Simulation summary

1. cubic NaAsF₆ (sodium hexafluoroarsenate) (space group Fm3̄m): r²SCAN with spin-orbit coupling coefficient of the k-linear term in the conduction-band-edge spin splitting calculated with r2SCAN 0.00 eV Å, proportion of Rashba-type spin texture at the CB edge calculated with r²SCAN 0.00 %, valence-band-edge valley splitting calculated with r²SCAN 0.000 meV
2. triclinic Ca8 Cr7 F40 Y1 (space group P1̄): r²SCAN+U volume 14.5 Å³/atom
3. (100) tetragonal In1 K1 Te2 surface (space group I4/mcm): DD-RSH-CAM, as a correction to r²SCAN+rVV10 (remark: about 2.2 eV less on a face of like energy) IP (DD-RSH-CAM) 5.87 eV, E_vac − E_CBM (DD-RSH-CAM) 3.85 eV
4. (011̄2) rhombohedral Bi2 Ti3 surface (space group R3̄m): DFT (r2SCAN) work function φ 3.96 eV
5. BaCuTe2 (space group P4/nmm), neutral Cu vacancy, Cu-rich: r²SCAN+rVV10 energy of formation 0.41 eV
6. orthorhombic La1 Mo1 O3 (space group Pnma): DFT (r2SCAN) rigidity modulus 65 GPa, modulus of elasticity 173 GPa
7. orthorhombic Al1 Co1 Fe2 (space group Immm): DFT (r2SCAN) elongation of the equilibrium crystal shape 1.001, Wulff shape flatness 1.01, area fraction of the dominant facet family in the Wulff shape 41 %, Wulff-averaged surface energy 2.35 J m⁻², E_form (5 nm NP) -0.022 eV atom⁻¹, Wulff crystal sphericity 0.96
8. tetragonal Au1 In5 Se8 (space group P4̄2m): r²SCANh computed smallest valence-to-conduction band separation at the same k-point 1.05 eV, ρ 5.81 g cm⁻³, energy relative to competing phases 21 meV atom⁻¹
9. layered perovskite Li₂SrTa₂O₇ (space group I4/mmm), neutral vacancy on the O sublattice (VO), μ_O at the O-rich limit: DFT (r2SCAN) energy of formation 5.25 eV
10. (201) monoclinic ordered ScTe₀.₈Se₀.₂ surface (space group C2/m): DFT (r2SCAN) surface energy 0.55 J m⁻²
11. monoclinic Ba5 Ge2 N6 (space group C2/c), vanadium-for-Ge substitution: a hydrogen-like model (on r²SCAN's band mass) (remark: a hydrogen-like estimate) donor ionization energy 0.01 eV, deepest defect energy level (above the VBM or below the CBM, whichever is closer) 0.01 eV
12. monoclinic Ge2 Se7 Sr3 (space group P2₁/c), Na-for-Sr substitution (NaSr): the study of a defect (r²SCAN+rVV10, against HSE06's band edges, with one trapped carrier's self-interaction removed) formation energy of the dopant with the Fermi level at midgap -0.20 eV
13. Mn2Pd3 (space group Cmmm), (100) surface: DFT (r2SCAN) work function φ 4.16 eV
14. (201̄) monoclinic Ga3 N20 O56 Pd1 surface (space group C2): r²SCAN+rVV10 (remark: perhaps lowered by a distortion) surface energy 0.27 J m⁻²
15. cubic Cr1 F6 Pr1 (space group Fm3̄m): r²SCAN+U ρ 3.40 g cm⁻³, energy relative to competing phases 97 meV atom⁻¹
16. chalcopyrite MgSiSb₂: hybrid DFT (HSE06) E_f -0.12 eV atom⁻¹